Calculations on neutral Se_Mo in ordered W₀.₅Mo₀.₅Se₂ (space group P-6m2, no. 187) (supercell size: 24 atoms, reference: pure elements) with MACE-MPA-0+D3(BJ) (machine-learned potential) yield a formation energy of 3.93 eV.

With DFT-PBEsol, we obtain for neutral Vac_Ga (site 3 of 4) in ordered Ga₀.₈Al₀.₂As (space group Cm, no. 8) (supercell size: 30 atoms, reference: pure elements) (remark: doubtful: it includes the strain energy of another functional's geometry) a formation energy of 3.70 eV.

Calculations on neutral Vac_S (site 8 of 8) in tin hafnium niobium sulfide (SnHfNb₂S₈) (space group P3m1, no. 156) (supercell size: 48 atoms, reference: pure elements) with r²SCAN+D3(BJ) yield a formation energy of 2.08 eV.

Calculations on a neutral Sr vacancy (site 2 of 2) in Sr3ZrTi2O9 (space group P-3m1) (30-atom cell, from the pure elements) with DFT-r2SCAN (remark: doubtful: it includes the strain energy of another functional's geometry) yield a formation energy of 9.52 eV.

With DFT (LDA), we obtain for neutral Si_Ge (site 2 of 2) in Ge₂N₈Si₂SnZr (space group Pm, no. 6) (supercell size: 28 atoms, reference: pure elements) a formation energy of -2.15 eV.

With DFT-PBEsol, we obtain for neutral Vac_O (site 4 of 4) in magnesium zinc oxide (MgZn₅O₆) (space group R3, no. 146) (supercell size: 24 atoms, reference: pure elements) (remark: doubtful: it includes the strain energy of another functional's geometry) a formation energy of 4.01 eV.

With DFT-PBEsol, we obtain for neutral Vac_O (next to 1 Si) in GeO₈SiZr₂ (space group I-4, no. 82) (supercell size: 24 atoms, reference: pure elements) (remark: doubtful: it includes the strain energy of another functional's geometry) a formation energy of 5.90 eV.

Calculations on neutral Vac_Si (next to 3 Mo, 2 Nb and 9 Si) in niobium molybdenum silicide (Nb₂MoSi₆) (space group C222, no. 21) (supercell size: 36 atoms, reference: pure elements) with DFT-r2SCAN yield a formation energy of 2.00 eV.